Computed values

compound; case; method; remark; reaction energy for chemisorption from the gas, with reaction at the surface (negative = exothermic) [eV]
CF2 adsorbed on α-cristobalite SiO2(101) with 4.9 F per nm²; coverage 0.61 per nm², reacted: CF3 (with F from the surface, on Si); HSE06-D3//r2SCAN+rVV10; "not checked against measurements; other products may be lower"; -0.88
AlMe2Cl adsorbed on Si(100)-(2×1), with one Cl on each dimer atom; coverage 0.85 per nm², reacted: split into AlCH3Cl2 (with Cl from the surface, unbound) and CH3 (on Si), 1 Al-C bond opened; RPBE-D3//r2SCAN+rVV10; "not checked against measurements; counts from the monomer, though the vapour can be largely dimers; other products may be lower"; -1.11